{"formula": "ordered W0.5Mo0.5SeTe", "sg": "P-6m2, no. 187", "case": "Cl(Se), 1 in every 8 substituted", "xc": "rev-vdW-DF2", "cell length a [angstrom]": 3.429, "lattice parameter c [angstrom]": 13.49, "doped-site bond distance d_avg, averaged over the 3 nearest neighbours [angstrom]": 2.546, "relative change in volume per atom [%]": 0.157}